Calculated properties

cubic Co1 Ru1 Ta6 (space group Pm-3) by PBEsol => lowest Γ-point phonon frequency excluding acoustic modes (imaginary reported as negative) 97.85 cm⁻¹, electron-phonon coupling parameter 0.442, electronic mean free path at T = 300 K 4.620 nm